DFT results

maslovite (PtBiTe), (001) surface, 6.8 Å thin film by PBEsol → ionization energy 4.6 eV
Na3I2Br (P-6m2), (11-20) surface, 4.3 Å thin film by PBEsol → ionization energy 6.6 eV
Li2ClBr (P4/mmm), (110) surface, 21.4 Å film by TPSS → ionization energy 6.9 eV
ordered PbS0.5Se0.5 (R-3m), (11-20) surface, 8.5 Å thin film by WC → ionization energy 4.5 eV
PbSnO2 (P4/nmm), 2D slab, thickness 1 layer by revPBE+D3(BJ) (remark: doubtful) → ionization energy 3.9 eV
HfNF (Pmn2_1), (100) surface, 5.0 Å thin film by HSEsol → ionization energy 6.7 eV
boron nitride (BN) (P-6m2), 2D slab, 3L by HSE06 → ionization energy 6.5 eV
rock-salt caesium chloride (Fm-3m), (001) surface, 7.1 Å thin film by HSE06 → ionization energy 6.7 eV; vs measured: CsCl (Pm-3m): ionisation energy = 7.71 eV (photoelectric threshold)
monoclinic indium(II) selenide, 2D slab, thickness 1 layer by r2SCAN+rVV10 → ionization energy 5.7 eV
NbVO5 (Cm), (010) surface, 5.5 Å thin film by r2SCAN+rVV10 → ionization energy 6.9 eV
La2GeBr2 (R-3m), sheet, 3 layers by r2SCAN+rVV10 → ionization energy 4.9 eV
InGaPSb (R3m), (11-20) surface, 4.2 Å thin film by PBEsol → ionization energy 5.2 eV